First-principles data

| compound | symmetry | case | method | remark | result |
|---|---|---|---|---|---|
| L10 GaTi | - | - | PBEsol + Boltzmann transport | the same calculation in r2SCAN missed its lab check | electrical resistivity due to phonon scattering at 373 K, current along a 15.9 uOhm cm; electron-phonon resistivity at 373 K along [001] 35.8 uOhm cm; ρph,avg at 373 K (average over directions) 19.6 uOhm cm |
| Cu2Sc | I4/mmm, #139 | - | r2SCAN + Boltzmann transport | this method missed its lab check | electrical resistivity due to phonon scattering at 373 K, current along a 15.2 uOhm cm; electron-phonon resistivity at 373 K along [001] 18.6 uOhm cm; ρph,avg at 373 K (average over directions) 16.2 uOhm cm |
| S-phase MgCuAl2 | - | - | PBEsol + Boltzmann transport | the same calculation in r2SCAN missed its lab check | electrical resistivity due to phonon scattering at 373 K, current along a 6.84 uOhm cm; phonon-limited electrical resistivity along b at 373 K 10.8 uOhm cm; electron-phonon resistivity at 373 K along [001] 6.15 uOhm cm; ρph,avg at 373 K (average over directions) 7.46 uOhm cm |
| In (indium metal) | I4/mmm, #139 | - | RPBE + Boltzmann transport | - | electrical resistivity due to phonon scattering at 373 K, current along a 14.3 uOhm cm; electron-phonon resistivity at 373 K along [001] 14.4 uOhm cm; ρph,avg at 373 K (average over directions) 14.3 uOhm cm |
| Ni2SrGe | P63/mmc, #194 | - | r2SCAN with spin–orbit coupling + Boltzmann transport | the same calculation in r2SCAN missed its lab check | electrical resistivity due to phonon scattering at 373 K, current along a 10.4 uOhm cm; electron-phonon resistivity at 373 K along [001] 156 uOhm cm; ρph,avg at 373 K (average over directions) 15.1 uOhm cm |
| PdLi | P-6m2, #187 | - | PBEsol + Boltzmann transport | the same calculation in r2SCAN missed its lab check | electrical resistivity due to phonon scattering at 373 K, current along a 3.42 uOhm cm; electron-phonon resistivity at 373 K along [001] 12.1 uOhm cm; ρph,avg at 373 K (average over directions) 4.49 uOhm cm |
| Ni4YSi | Cmmm, #65 | with lattice parameters ordered a < b | PBEsol + Boltzmann transport | the same calculation in r2SCAN missed its lab check | electrical resistivity due to phonon scattering at 373 K, current along a 24.0 uOhm cm; phonon-limited electrical resistivity along b at 373 K 15.2 uOhm cm; electron-phonon resistivity at 373 K along [001] 19.0 uOhm cm; ρph,avg at 373 K (average over directions) 18.7 uOhm cm |
| ZnPd5P | P4/mmm, #123 | - | PBEsol + Boltzmann transport | the same calculation in r2SCAN missed its lab check | electrical resistivity due to phonon scattering at 373 K, current along a 18.9 uOhm cm; electron-phonon resistivity at 373 K along [001] 14.8 uOhm cm; ρph,avg at 373 K (average over directions) 17.3 uOhm cm |